DFT results

SrNiN (Pnma), double counting: following, bands: pbesol, kelvin: 600 | PBEsol+DMFT at 600 K, paramagnetic | paramagnet's gap by DMFT 0.0 eV | electronic heat capacity coefficient γ by DMFT, per formula unit 6.0 mJ/(mol K²) | paramagnet's largest lasting local moment along one axis by DMFT 0.23 μB | largest instantaneous local moment along one axis by DMFT 1.03 μB
MgVCoPd<sub>5</sub> (P4/mmm), double counting: fixed, bands: r2scan, kelvin: 600 | r2SCAN+DMFT at 600 K with a fixed double counting, paramagnetic | paramagnet's gap by DMFT 0.0 eV | paramagnet's largest lasting local moment along one axis by DMFT 0.93 μB
CoPdZn<sub>2</sub> (Fm-3m), double counting: fixed, bands: r2scan, kelvin: 600 | r2SCAN+DMFT at 600 K with a fixed double counting, paramagnetic | paramagnet's gap by DMFT 0.0 eV | paramagnet's largest lasting local moment along one axis by DMFT 0.37 μB | largest instantaneous local moment along one axis by DMFT 1.33 μB
Na2CoSn5 (C2), double counting: fixed, bands: pbesol, kelvin: 600 | PBEsol+DMFT at 600 K with a fixed double counting, paramagnetic | paramagnet's gap by DMFT 0.0 eV | mass enhancement by DMFT 2.04 | electronic heat capacity coefficient γ by DMFT, per formula unit 21.4 mJ/(mol K²) | paramagnet's largest lasting local moment along one axis by DMFT 0.93 μB | largest instantaneous local moment along one axis by DMFT 1.55 μB
HfFeP (Pnma), double counting: fixed, bands: r2scan, kelvin: 600 | r2SCAN+DMFT at 600 K with a fixed double counting, paramagnetic | paramagnet's gap by DMFT 0.0 eV | mass enhancement by DMFT 1.30 | electronic heat capacity coefficient γ by DMFT, per formula unit 6.6 mJ/(mol K²) | paramagnet's largest lasting local moment along one axis by DMFT 0.20 μB | largest instantaneous local moment along one axis by DMFT 1.67 μB
CoPd<sub>5</sub>Ge<sub>3</sub> (Amm2), double counting: fixed, bands: r2scan, kelvin: 600 | r2SCAN+DMFT at 600 K with a fixed double counting, paramagnetic | paramagnet's gap by DMFT 0.0 eV
LaCoSi (P4/nmm), double counting: fixed, bands: r2scan, kelvin: 600 | r2SCAN+DMFT at 600 K with a fixed double counting, paramagnetic | paramagnet's gap by DMFT 0.0 eV | largest instantaneous local moment along one axis by DMFT 1.38 μB
ordered W<sub>0.875</sub>Mo<sub>0.125</sub> (Im-3m) | r2SCAN+DMFT at 600 K with a fixed double counting, paramagnetic | paramagnet's gap by DMFT 0.0 eV | mass enhancement by DMFT 1.01 | instantaneous local moment by DMFT 1.69 μB | lasting local moment by DMFT 0.00 μB